First-principles data

| compound | symmetry | case | functional | closest Zr···Zr contact [angstrom] | minimum Zr–Mo nearest-neighbor distance [angstrom] | closest Mo···Mo contact [angstrom] |
|---|---|---|---|---|---|---|
| Mo | Im$\bar{3}$m | randomly distributed Zr_Mo substitutional defects, 3.0 per 100 lattice sites | PBEsol | 2.80 | 2.72 | 2.61 |